Calculated properties

Within r2SCAN+rVV10, polar orthorhombic (Pca21) HfO2 ((101) film at -3% biaxial strain, uniform polarization reversal through the tetragonal structure) (remark: the tetragonal structure is no minimum here, so the path may pass by others) is found to have a mean anion displacement between the two polarization states, relative to the cations of 0.606 Å and an effective anion charge averaged over the switching path of -1.97 e.
Within r2SCAN+rVV10, polar orthorhombic (Pca21) ZrO2 with Ce on 6.25% of the cation sites ((111) film at -3% biaxial strain, one quasi-random Zr30Ce2O64 cell, uniform polarization reversal with oxygen crossing the cation planes, through Pbcm) is found to have a mean anion displacement between the two polarization states, relative to the cations of 0.669 Å and an effective anion charge averaged over the switching path of -2.03 e.
wurtzite GaN alloyed with Zn and Zr at 16.7% and 16.7% of the cation sites, respectively (stress-free, one quasi-random Ga32Zn8Zr8N48 cell, uniform polarization reversal through the layered hexagonal structure) was studied in r2SCAN+rVV10, where its mean anion displacement between the two polarization states, relative to the cations equals 1.225 Å and its effective anion charge averaged over the switching path equals -2.98 e.
Within r2SCAN+rVV10, polar orthorhombic (Pca21) Hf0.5Zr0.5O2 with Sc on 6.25% of the cation sites and compensating vacancies on 1.56% of the O sites ((111) film at +3% biaxial strain, one quasi-random Hf15Zr15Sc2O63 cell, uniform polarization reversal with the polar and spacer layers swapping roles) is found to have a mean anion displacement between the two polarization states, relative to the cations of 0.444 Å and an effective anion charge averaged over the switching path of -1.94 e.
Within r2SCAN+rVV10, Sc-doped polar orthorhombic Hf0.5Zr0.5O2 (Pca2₁) with Sc on 6.25% of cation sites and charge-compensating vacancies on 1.56% of O sites (stress-free, one quasi-random Hf15Zr15Sc2O63 cell, uniform polarization reversal with oxygen crossing the cation planes, through Pbcm) is found to have a mean anion displacement between the two polarization states, relative to the cations of 0.703 Å and an effective anion charge averaged over the switching path of -2.02 e.
Within r2SCAN+rVV10, polar o-Hf0.5Zr0.5O2 co-doped on the cation sublattice with Ca (6.25%) and Nb (12.5%) (stress-free, one quasi-random Hf13Zr13Nb4Ca2O64 cell, uniform polarization reversal with the polar and spacer layers swapping roles) is found to have a mean anion displacement between the two polarization states, relative to the cations of 0.573 Å and an effective anion charge averaged over the switching path of -1.98 e.
Within r2SCAN+rVV10, polar orthorhombic (Pca21) HfO2 with Ce on 6.25% of the cation sites (stress-free, one quasi-random Hf30Ce2O64 cell, uniform polarization reversal with the polar and spacer layers swapping roles) is found to have a mean anion displacement between the two polarization states, relative to the cations of 0.559 Å and an effective anion charge averaged over the switching path of -1.94 e.
polar orthorhombic Hf0.5Zr0.5O2 (space group 29) with a cation-site Ce fraction of 3.12% (stress-free, one quasi-random Zr16Hf15CeO64 cell, uniform polarization reversal with the polar and spacer layers swapping roles) was studied in r2SCAN+rVV10, where its mean anion displacement between the two polarization states, relative to the cations equals 0.568 Å and its effective anion charge averaged over the switching path equals -1.96 e.
Within r2SCAN+rVV10, Ba-doped polar orthorhombic ZrO2 (Pca2₁) with Ba on 3.12% of cation sites and charge-compensating vacancies on 1.56% of O sites ((111) film at 0% biaxial strain, one quasi-random Zr31BaO63 cell, uniform polarization reversal with oxygen crossing the cation planes, through Pbcm) is found to have a mean anion displacement between the two polarization states, relative to the cations of 0.677 Å and an effective anion charge averaged over the switching path of -2.03 e.
polar orthorhombic Hf0.5Zr0.5O2 (space group 29) with a cation-site Ce fraction of 6.25% ((001) film at +2% biaxial strain, one quasi-random Hf15Zr15Ce2O64 cell, uniform polarization reversal with oxygen crossing the cation planes, through Pbcm) was studied in r2SCAN+rVV10, where its mean anion displacement between the two polarization states, relative to the cations equals 0.745 Å and its effective anion charge averaged over the switching path equals -2.10 e.
polar o-ZrO2 co-doped on the cation sublattice with Ga (6.25%) and Ta (6.25%) (stress-free, one quasi-random Zr28Ga2Ta2O64 cell, uniform polarization reversal with the polar and spacer layers swapping roles) was studied in r2SCAN+rVV10, where its mean anion displacement between the two polarization states, relative to the cations equals 0.514 Å and its effective anion charge averaged over the switching path equals -1.97 e.
Within r2SCAN+rVV10, polar o-Hf0.5Zr0.5O2 co-doped on the cation sublattice with La (12.5%) and Nb (12.5%) (stress-free, one quasi-random Hf12Zr12La4Nb4O64 cell, uniform polarization reversal with oxygen crossing the cation planes, through Pbcm) is found to have a mean anion displacement between the two polarization states, relative to the cations of 0.740 Å and an effective anion charge averaged over the switching path of -2.01 e.
In-doped wurtzite AlN with In on 33.3% of cation sites (stress-free, one quasi-random Al32In16N48 cell, uniform polarization reversal through the layered hexagonal structure) was studied in r2SCAN+rVV10, where its mean anion displacement between the two polarization states, relative to the cations equals 1.257 Å and its effective anion charge averaged over the switching path equals -2.97 e.
Within r2SCAN+rVV10, La-doped wurtzite AlN with La on 16.7% of cation sites ((0001) film at -3% biaxial strain, one quasi-random Al40La8N48 cell, uniform polarization reversal through the layered hexagonal structure) is found to have a mean anion displacement between the two polarization states, relative to the cations of 1.337 Å and an effective anion charge averaged over the switching path of -2.89 e.
polar orthorhombic (Pca21) Hf0.5Zr0.5O2 with Y on 6.25% of the cation sites and compensating vacancies on 1.56% of the O sites ((111) film at +3% biaxial strain, one quasi-random Hf15Zr15Y2O63 cell, uniform polarization reversal with the polar and spacer layers swapping roles) was studied in r2SCAN+rVV10, where its mean anion displacement between the two polarization states, relative to the cations equals 0.423 Å and its effective anion charge averaged over the switching path equals -1.94 e.
polar orthorhombic (Pca21) ZrO2 with Zn on 3.12% of the cation sites and compensating vacancies on 1.56% of the O sites (stress-free, one quasi-random Zr31ZnO63 cell, uniform polarization reversal with oxygen crossing the cation planes, through Pbcm) was studied in r2SCAN+rVV10, where its mean anion displacement between the two polarization states, relative to the cations equals 0.710 Å and its effective anion charge averaged over the switching path equals -2.00 e.
Within r2SCAN+rVV10, Ca-doped polar orthorhombic HfO2 (Pca2₁) with Ca on 3.12% of cation sites and charge-compensating vacancies on 1.56% of O sites ((001) film at 0% biaxial strain, one quasi-random Hf31CaO63 cell, uniform polarization reversal with the polar and spacer layers swapping roles) is found to have a mean anion displacement between the two polarization states, relative to the cations of 0.545 Å and an effective anion charge averaged over the switching path of -1.95 e.
polar orthorhombic HfO2 (space group 29) with a cation-site Ti fraction of 6.25% ((111) film at +2% biaxial strain, one quasi-random Hf30Ti2O64 cell, uniform polarization reversal with the polar and spacer layers swapping roles) was studied in r2SCAN+rVV10, where its mean anion displacement between the two polarization states, relative to the cations equals 0.499 Å and its effective anion charge averaged over the switching path equals -1.92 e.
Within r2SCAN+rVV10, Yb-doped polar orthorhombic HfO2 (Pca2₁) with Yb on 12.5% of cation sites and charge-compensating vacancies on 3.12% of O sites (stress-free, one quasi-random Hf28Yb4O62 cell, uniform polarization reversal with oxygen crossing the cation planes, through Pbcm) is found to have a mean anion displacement between the two polarization states, relative to the cations of 0.753 Å and an effective anion charge averaged over the switching path of -2.02 e.
Ni-doped polar orthorhombic ZrO2 (Pca2₁) with Ni on 6.25% of cation sites and charge-compensating vacancies on 3.12% of O sites (stress-free, one quasi-random Zr30Ni2O62 cell, uniform polarization reversal with oxygen crossing the cation planes, through Pbcm) was studied in r2SCAN+rVV10, where its mean anion displacement between the two polarization states, relative to the cations equals 0.771 Å and its effective anion charge averaged over the switching path equals -1.99 e.
Within r2SCAN+rVV10, Sc-doped polar orthorhombic ZrO2 (Pca2₁) with Sc on 12.5% of cation sites and charge-compensating vacancies on 3.12% of O sites (stress-free, one quasi-random Zr28Sc4O62 cell, uniform polarization reversal with oxygen crossing the cation planes, through Pbcm) (remark: the polar phase is strongly distorted) is found to have a mean anion displacement between the two polarization states, relative to the cations of 0.818 Å and an effective anion charge averaged over the switching path of -2.00 e.
Within r2SCAN+rVV10, La-doped wurtzite Al0.75Sc0.25N with La on 8.33% of cation sites (stress-free, one quasi-random Al32Sc12La4N48 cell, uniform polarization reversal through the layered hexagonal structure) is found to have a mean anion displacement between the two polarization states, relative to the cations of 1.109 Å and an effective anion charge averaged over the switching path of -2.98 e.
polar orthorhombic Hf0.5Zr0.5O2 (space group 29) with a cation-site Ge fraction of 6.25% (stress-free, one quasi-random Hf15Zr15Ge2O64 cell, uniform polarization reversal through the tetragonal structure) was studied in r2SCAN+rVV10, where its mean anion displacement between the two polarization states, relative to the cations equals 0.485 Å and its effective anion charge averaged over the switching path equals -1.93 e.
polar o-phase HfO2 (Pca2_1) doped with Sc on 6.25% of cation sites, with 1.56% of the O sites vacant for charge compensation and a further 1.56% vacant uncompensated (stress-free, one quasi-random Hf30Sc2O62 cell, uniform polarization reversal with the polar and spacer layers swapping roles) was studied in r2SCAN+rVV10, where its mean anion displacement between the two polarization states, relative to the cations equals 0.554 Å and its effective anion charge averaged over the switching path equals -2.07 e.
o-ZrO2 (Pca2₁, polar) with 6.25% of O sites vacant and uncompensated (stress-free, Zr32O60 cell, uniform polarization reversal with oxygen crossing the cation planes, through Pbcm) was studied in r2SCAN+rVV10, where its mean anion displacement between the two polarization states, relative to the cations equals 0.688 Å and its effective anion charge averaged over the switching path equals -2.03 e.
wurtzite AlN alloyed with Mg and Ti at 16.7% and 16.7% of the cation sites, respectively (stress-free, one quasi-random Al32Mg8Ti8N48 cell, uniform polarization reversal through the layered hexagonal structure) was studied in r2SCAN+rVV10, where its mean anion displacement between the two polarization states, relative to the cations equals 1.133 Å and its effective anion charge averaged over the switching path equals -3.01 e.
Within r2SCAN+rVV10, polar orthorhombic Hf0.5Zr0.5O2 (space group Pca2₁) ((111) film at +3% biaxial strain, one quasi-random Hf16Zr16O64 cell, uniform polarization reversal with the polar and spacer layers swapping roles) is found to have a mean anion displacement between the two polarization states, relative to the cations of 0.492 Å and an effective anion charge averaged over the switching path of -1.93 e.
polar orthorhombic HfO2 (space group 29) with a cation-site Ce fraction of 6.25% ((001) film at 0% biaxial strain, one quasi-random Hf30Ce2O64 cell, uniform polarization reversal through the tetragonal structure) was studied in r2SCAN+rVV10, where its mean anion displacement between the two polarization states, relative to the cations equals 0.558 Å and its effective anion charge averaged over the switching path equals -1.94 e.
Within r2SCAN+rVV10, In-doped wurtzite AlN with In on 25% of cation sites (stress-free, one quasi-random Al36In12N48 cell, uniform polarization reversal through the layered hexagonal structure) is found to have a mean anion displacement between the two polarization states, relative to the cations of 1.233 Å and an effective anion charge averaged over the switching path of -2.97 e.
polar orthorhombic ZrO2 (space group Pca2₁) ((001) film at +3% biaxial strain, uniform polarization reversal with oxygen crossing the cation planes, through Pbcm) was studied in r2SCAN+rVV10, where its mean anion displacement between the two polarization states, relative to the cations equals 0.764 Å and its effective anion charge averaged over the switching path equals -2.11 e.
Within r2SCAN+rVV10, polar orthorhombic HfO2 (space group 29) with a cation-site Si fraction of 6.25% ((001) film at 0% biaxial strain, one quasi-random Hf30Si2O64 cell, uniform polarization reversal with the polar and spacer layers swapping roles) is found to have a mean anion displacement between the two polarization states, relative to the cations of 0.428 Å and an effective anion charge averaged over the switching path of -1.91 e.
Within r2SCAN+rVV10, polar orthorhombic (Pca21) HfO2 with Gd on 6.25% of the cation sites and Ta on 6.25% of the cation sites (stress-free, one quasi-random Hf28Gd2Ta2O64 cell, uniform polarization reversal with oxygen crossing the cation planes, through Pbcm) is found to have a mean anion displacement between the two polarization states, relative to the cations of 0.693 Å and an effective anion charge averaged over the switching path of -2.04 e.